DFT results

PET-OMat-S (machine-learned potential) run on CsCl-type iron monoaluminide, neutral missing iron atom, 32-atom simulation cell, Fe-rich chemical potentials finished: formation energy = 0.81 eV
LDA run on rock-salt tin monotelluride [Fm-3m], neutral tin-on-tellurium antisite, 32-atom simulation cell, Sn-rich chemical potentials (remark: doubtful: it includes the strain energy of another functional's geometry) finished: formation energy = 0.58 eV
GGA-PBEsol run on Chevrel-phase BaMo6S8, neutral missing molybdenum atom, pure-element reservoirs, 30-atom supercell finished: formation energy = 2.70 eV
GGA-PBEsol run on ordered CdAs0.5P1.5 [C2], neutral missing arsenic atom, pure-element reservoirs, 24-atom supercell finished: formation energy = 1.91 eV
LDA run on HfZrO4 [P-421m], neutral Zr vacancy, 24-atom cell, from the pure elements (remark: doubtful: it includes the strain energy of another functional's geometry) finished: formation energy = 17.53 eV
LAK run on AlPb2TaO6 [Pmm2], neutral missing oxygen atom (site 4 of 5), pure-element reservoirs, 40-atom supercell (remark: doubtful: it includes the strain energy of another functional's geometry) finished: formation energy = 6.27 eV
MACE-MPA-0 (machine-learned potential) run on In2AlGaAs3Sb [Pm], neutral indium-on-antimony antisite, pure-element reservoirs, 32-atom supercell finished: formation energy = 1.07 eV
GGA-PBE run on Zr2CN [R-3m], neutral C vacancy, 28-atom cell, from the pure elements (remark: doubtful: it includes the strain energy of another functional's geometry) finished: formation energy = 1.52 eV
GGA-PBEsol run on B3N2P [Cm], neutral phosphorus-on-nitrogen antisite (site 4 of 4), pure-element reservoirs, 36-atom supercell finished: formation energy = 3.13 eV
r²SCAN run on ordered Sn0.5Ge0.5 [Fmmm], neutral carbon in an interstitial position, Sn-rich chemical potentials, 36 atoms per supercell, biaxial ε∥ = +3% in (001) (remark: doubtful: it includes the strain energy of another functional's geometry) finished: formation energy = 1.91 eV
GGA-PBEsol run on Si7Ge6Sn [Cm], neutral missing silicon atom (site 7 of 7), pure-element reservoirs, 42-atom supercell (remark: doubtful: a label or description may not fit the structure that was computed) finished: formation energy = 0.78 eV
PBEsol+D3(BJ) run on Li2MgPb [Fm-3m], neutral missing magnesium atom, pure-element reservoirs, 32-atom supercell (remark: doubtful: it includes the strain energy of another functional's geometry) finished: formation energy = 0.54 eV
GGA-PBE run on Ti2NbAlC2 [P3m1], neutral missing niobium atom (3-fold site), pure-element reservoirs, 48-atom supercell finished: formation energy = 4.81 eV
GGA-PBEsol run on dipotassium selenide [I4/mmm], neutral missing selenium atom, K-rich chemical potentials, 24 atoms per supercell, biaxial ε∥ = +1.5% in (001) finished: formation energy = 0.52 eV
GGA-PBEsol run on TiNbRu4Al2 [P4/mmm], neutral titanium-on-aluminum antisite (site 2 of 2), pure-element reservoirs, 32-atom supercell finished: formation energy = -0.11 eV
r²SCAN run on In4AlP3Sb2 [Cm], neutral Al-on-In antisite (site 2 of 4), 30-atom cell, from the pure elements finished: formation energy = -0.23 eV